Computed values

crystal & space group & system & method & result \\
\hline
SrCaZnSbP & Cmc2$_{1}$ & temp. 600 K & r2SCAN+rVV10 & median speed (heat carriers along the worst direction) 1.9 km/s; median lifetime (heat carriers along the worst direction) 9.8 ps \\
NiO$_{2}$ & P6$_{3}$mc & temp. 300 K & r2SCAN+U+rVV10 & median speed (heat carriers along the worst direction) 1.4 km/s; median lifetime (heat carriers along the worst direction) 29 ps \\
KNpN2 & C2/m & at 600 K & r2SCAN & median speed (heat carriers along the worst direction) 1.8 km/s; median lifetime (heat carriers along the worst direction) 10 ps \\
K2MgRuH6 & P-3m1 & at 300 K & r2SCAN & median speed (heat carriers along the worst direction) 1.7 km/s; median lifetime (heat carriers along the worst direction) 8.5 ps \\
RbMnAs & P4/nmm & temp. 300 K & r2SCAN+rVV10 & median speed (heat carriers along the worst direction) 0.91 km/s; median lifetime (heat carriers along the worst direction) 17 ps \\
α-Sb$_{2}$Te$_{3}$ & - & temp. 300 K & r2SCAN+rVV10 & median speed (heat carriers along the best direction) 1.2 km/s; median lifetime (heat carriers along the best direction) 8.5 ps \\
PdPS & Pbcn & at 600 K & r2SCAN+rVV10 & median speed (heat carriers along the best direction) 2.8 km/s; median lifetime (heat carriers along the best direction) 21 ps \\
KFeSe$_{2}$ & C2/c & temp. 300 K & r2SCAN+rVV10 & median speed (heat carriers along the best direction) 1.4 km/s; median lifetime (heat carriers along the best direction) 3.3 ps \\